{"formula": "β-N4Si3", "sg": "P63/m, No. 176", "case": "(0001)-oriented surface, 4.4 Å thin film", "observed": "N4Si3 (phase not stated): mean surface energy 1.8 J/m² (powder, clean, not oxidised)", "xc": "optB88-vdW", "remark": "doubtful: it includes the strain energy of another functional's geometry", "E_surf [J/m²]": 3.13}
{"formula": "monoclinic CdP4", "sg": "P21/c, No. 14", "case": "(010)-oriented surface, 10.2 Å thin film", "xc": "DFT-r2SCAN", "remark": "doubtful: it includes the strain energy of another functional's geometry", "E_surf [J/m²]": 0.87}
{"formula": "CsBrF", "sg": "I4/mmm", "case": "(110) surface, 6.1 Å film", "xc": "DFT (LDA)", "remark": "doubtful: it includes the strain energy of another functional's geometry", "E_surf [J/m²]": 0.17}
{"formula": "monoclinic MgO6Zn5", "sg": "C2, No. 5", "case": "(100)-oriented surface, 14.5 Å thin film", "xc": "rigid-ion Morse (force field)", "E_surf [J/m²]": 1.28}
{"formula": "orthorhombic HfO4Si", "sg": "Cmmm, No. 65", "case": "(010)-oriented surface, 13.0 Å thin film", "xc": "SCAN", "remark": "doubtful: it includes the strain energy of another functional's geometry", "E_surf [J/m²]": 1.45}
{"formula": "orthorhombic NiSi", "sg": "Pmmn, No. 59", "case": "(001)-oriented surface, 9.4 Å thin film", "xc": "DFT-r2SCAN", "E_surf [J/m²]": 2.03}
{"formula": "tetragonal C2TaTi", "sg": "P4/mmm, No. 123", "case": "(110)-oriented surface, 4.4 Å thin film", "xc": "DFT-r2SCAN", "E_surf [J/m²]": 1.92}
{"formula": "orthorhombic Ge2Si2TiZr", "sg": "F222, No. 22", "case": "(110)-oriented surface, 11.0 Å thin film", "xc": "DFT-PBE", "E_surf [J/m²]": 1.74}
{"formula": "rhombohedral CoRh", "sg": "R-3m, No. 166", "case": "(10-10)-oriented surface, 5.3 Å thin film", "xc": "DFT-PBE", "E_surf [J/m²]": 2.17}
{"formula": "GaAl2", "sg": "C2/m", "case": "(001) surface, 18.8 Å film", "xc": "PET-OMAD-S (machine-learned potential)", "E_surf [J/m²]": 0.77}
{"formula": "zircon GeO4Th", "case": "(110)-oriented surface, 12.8 Å thin film", "xc": "r2SCAN+D3(BJ)", "E_surf [J/m²]": 1.34}
{"formula": "Li2GeO3", "sg": "Cmc21", "case": "(100) surface, 9.6 Å film", "xc": "SevenNet-l3i5 (machine-learned potential)", "E_surf [J/m²]": 0.56}